With TASK, we obtain for ScInSe<sub>2</sub> in R-3m a theoretical E<sub>gap</sub> of 0.92 eV. Calculations on ilmenite cadmium metastannate in R-3 with WC yield a theoretical width of the largest electronic gap close to E<sub>F</sub> of 1.062 eV and a theoretical energy gap between occupied and unoccupied states of 1.062 eV. Measurements on CdSnO3 (R-3) find a band gap of 3.07 eV (ilmenite). Calculations on C substituting for N in Li7AuN2 in Cmmm (1 in 12) with LC-ωPBE yield a theoretical width of the largest electronic gap close to E<sub>F</sub> of 3.660 eV, a theoretical energy gap between occupied and unoccupied states of 3.660 eV, a total spin magnetic moment of the cell of 1 μB and a largest on-site spin moment of 0.524 μB. Calculations on a 2D form of Sc<sub>2</sub>O<sub>2</sub>ClBr in Pmm2 (2 layers) with r²SCAN+D3(BJ) (remark: doubtful) yield an ionization energy of 7.77 eV. Calculations on SrAgCrTe<sub>3</sub>(010) surface in P2<sub>1</sub>/m (6.3 Å film) with PBEsol yield a surface energy γ of 0.66 J/m². With LAK, we obtain for potassium borohydride(100) surface in P4<sub>2</sub>/nmc (4.6 Å film) (remark: doubtful: it includes the strain energy of another functional's geometry) a surface energy γ of 0.26 J/m². With PBEsol, we obtain for Au<sub>4</sub>In<sub>4</sub>TeSe<sub>7</sub> in Pm a conduction-band effective mass of 0.33 m_0. Calculations on Mg<sub>15</sub>PbGe<sub>8</sub> in I-4m2 with r²SCAN yield an electronic density of states near the Fermi level (within about 0.4 eV) of 0.239 states/eV per atom. Calculations on Mn<sub>3</sub>Ir(111) surface in Pm-3m (4.1 Å film) with PBEsol (remark: doubtful: the cells may be in different spin or electronic states, so their differences needn't come from the stated change) yield a magnetization M of 0.00 Bohr magnetons per atom. With MS2, we obtain for WMoSe<sub>2</sub>Te<sub>2</sub> in Cm (remark: doubtful: it includes the strain energy of another functional's geometry) an enthalpy of formation of -0.41 eV atom⁻¹. Calculations on Al at the Cu position (Al<sub>Cu</sub>) in chalcopyrite copper gallium sulfide in I-42d (1 in 10) with r²SCAN (remark: doubtful) yield a ΔE<sub>sub</sub> of 2.27 eV. With PBEsol, we obtain for Ba2La4As3N2 in I4/mmm an electronic density of states near the Fermi level (within about 0.4 eV) of 0.270 states/eV per atom.